First-principles data

r2SCAN meta-GGA gives WLiCsO$_4$ (P2/c, monoclinic) a magnetic moment per atom of 0.00 μB/atom.
r2SCAN meta-GGA gives GdY2H4 (R-3m) a magnetic moment per atom of 1.16 μB/atom.